DFT results

Crystal  Symmetry  Case  Method  Remark  Result
CoP (cobalt monophosphide)  No. 62  (100) surface, film 12.5 angstroms in thickness  MS2  -  electronic DOS in a window of about ±0.2 eV centered on the Fermi energy 0.431 states/eV per atom
AuPb2Sn2  No. 41  (100) surface, film 13.9 angstroms in thickness  DFT (PBEsol)  -  electronic DOS in a window of about ±0.2 eV centered on the Fermi energy 0.471 states/eV per atom
Sb (elemental antimony)  -  thin (10-11)-oriented layer, thickness of about 11 Å, with substitution of the outermost Sb by Bi  PBE+D3(BJ)  doubtful: a label or description may not fit the structure that was computed  electronic DOS in a window of about ±0.2 eV centered on the Fermi energy 0.116 states/eV per atom
ZrP2 (zirconium diphosphide)  No. 62  (010) surface, film 7.0 angstroms in thickness  DFT (PBEsol)  -  electronic DOS in a window of about ±0.2 eV centered on the Fermi energy 0.304 states/eV per atom
TiNbRu2  No. 123  (110) surface, film 6.5 angstroms in thickness  DFT (PBEsol)  -  electronic DOS in a window of about ±0.2 eV centered on the Fermi energy 0.773 states/eV per atom
Fe3Co  No. 65  -  DFT (PBE)  -  electronic DOS in a window of about ±0.2 eV centered on the Fermi energy 0.705 states/eV per atom; Fermi-surface average of vF 3.610 10⁵ m/s; spin polarization near EF -11.88 %; highest spin magnetic moment among all atomic sites 2.549 μ_B
Co (cobalt metal)  -  thin (110)-oriented layer, thickness of about 9 Å, with substitution of the outermost Co by Fe  DFT-LDA  -  electronic DOS in a window of about ±0.2 eV centered on the Fermi energy 1.205 states/eV per atom; spin polarization near EF -63.69 %; highest spin magnetic moment among all atomic sites 2.756 μ_B
TiSb2 (titanium diantimonide)  -  thin (101)-oriented layer, thickness of about 11 Å, with substitution of the outermost Sb by Sn  DFT-LDA  -  electronic DOS in a window of about ±0.2 eV centered on the Fermi energy 0.662 states/eV per atom
HfTi2  No. 187  -  PW91  -  electronic DOS in a window of about ±0.2 eV centered on the Fermi energy 1.036 states/eV per atom
ThPd2Si2  -  thin (100)-oriented layer, slab thickness of about 10 Å  DFT (PBEsol)  -  electronic DOS in a window of about ±0.2 eV centered on the Fermi energy 0.697 states/eV per atom
PtNiSi2  No. 31  (010) surface, film 10.8 angstroms in thickness  DFT (PBE)  -  electronic DOS in a window of about ±0.2 eV centered on the Fermi energy 0.337 states/eV per atom
TiWSi4  No. 22  (110) surface, film 4.1 angstroms in thickness  DFT (PBE)  -  electronic DOS in a window of about ±0.2 eV centered on the Fermi energy 0.604 states/eV per atom